Computed values

compound, system, functional, F-Cl MBO (additional reactant–reactant bond), net Hirshfeld charge on the first reactant moiety [e], Nα − Nβ on the first reactant fragment
IrClF5···Al(CH3)2F product complex formed by gas-phase ligand exchange between IrF6 and Al(CH3)2Cl, 2S + 1 = 4, ωB97X-D3(BJ), 0.13, -0.49, 1.70